Simulation summary

| crystal | system | functional | remark | result |
|---|---|---|---|---|
| amorphous oxide of In and Zn in the atomic ratio 1:1 | In atom (bonded to 6 O; 2.92 Å from the defect) at interstitial H (charge +1; as a hydroxyl; nearest metals Zn at 2.2 Å, In at 2.6 Å, In at 2.7 Å, In at 2.7 Å and In at 2.9 Å) | DFT-r2SCAN | not checked against measurements; a learned potential made the glass; without the cell's charged background, about 0.2 eV higher per unit of positive charge; with the core hole its sign may differ | initial-state In 1s core-level binding energy shift relative to the In average in the defect-free film -0.07 eV; ΔEB(In 1s, initial state) with respect to the same site in the defect-free cell 0.04 eV |
| the aqueous cleavage of the Si-O bond of Si(CH2Cl)(CH3)2-OSiH3 (a cluster model of a silylated oxide or low-k film) by water | 3 further explicit waters, in pure water, associative path | LC-ωPBE-D3(BJ)/SMD//B3LYP-D4 | this method missed its lab check; the change with temperature is unreliable | log10 of the per-bond transition state theory rate in s⁻¹ at 80 °C in pure H2O -8.9; log10 of the per-bond transition state theory rate in s⁻¹ at 160 °C in pure H2O -6.6 |